Computed values

formula & symmetry & system & functional & remark & static dielectric constant \\
\hline
BaZnOS & P6$_{3}$mc & - & DFT (PBEsol) & - & 12 \\
BaScAgS$_{2}$Se & Cmcm & at 2 GPa & r2SCAN meta-GGA & - & 23 \\
MgInAlTe$_{4}$ & I$\bar{4}$ & uniaxially strained by -2% along [100] & r2SCAN meta-GGA & - & 10 \\
K$_2$RbOCl & No. 127 & - & r2SCAN meta-GGA & - & 11 \\
BaCF & C2/m & -1.2% biaxial strain in the (001) plane & DFT (PBEsol) & - & 9 \\
IrAgCs$_2$Cl$_6$ & No. 164 & - & DFT (PBEsol) & - & 7 \\
HfSn2O6 & P-31m & - & N12 & - & 17 \\
HfZr2TiO8 & P-42m & -1% biaxial strain in the (100) plane & r2SCAN meta-GGA & - & 29 \\
ordered Cs$_{0.5}$Na$_{0.5}$MgSb$_{0.75}$As$_{0.25}$ & I4mm & - & DFT (PBEsol) & doubtful & 17 \\
ordered KBeP$_{0.5}$As$_{0.5}$ & P$\bar{6}$m2 & - & DFT (PBEsol) & doubtful & 10 \\
AgHgPSe$_{4}$ & Pc & - & DFT (PBEsol) & doubtful & 16 \\
MgGaAlSeS$_{2}$Te & P1 & under biaxial strain of +0.8% in the (001) plane & r2SCAN meta-GGA & - & 8 \\